DFT results

When iPrOH adsorbed on amorphous SiO2 with 4.1 F per nm² (molecular adsorbate, areal density 0.69 nm⁻²) is calculated with r2SCAN+rVV10 (remark: one small patch, and a learned potential made the glass; the surface is metastable, as it has a lower form), the minimum nonbonded H(ads)···F(surf) distance is 2.12 angstrom. We ran r2SCAN+rVV10 on W(NtBu)2(NMe2)2 adsorbed on fluorinated α-Al2O3(0001), with 15.3 bridging F per nm² (molecular adsorbate, areal density 0.73 nm⁻²) and found that its minimum nonbonded H(ads)···F(surf) distance is 2.54 angstrom.